Q: What does r2SCAN+rVV10 give for I substituting for Cl (2-fold site) in CsSrCl3 [P4/mbm] (1 in 18)?
A: The energy of substitution is 1.0 eV.

Task: estimate the BEEF-vdW result for Hf5C4N [C2/m].
Answer: density of states within about 0.2 eV of the Fermi energy 0.153 states/eV per atom

Task: estimate the optB88-vdW result for Nb9Pd25Ge2 [Cm] (close pair).
Answer: density of states within about 0.4 eV of the Fermi energy 0.601 states/eV per atom

Task: estimate the DFT (PBEsol) result for SrAu2SiTe3Se [#1].
Answer: electron effective mass 0.46 m_e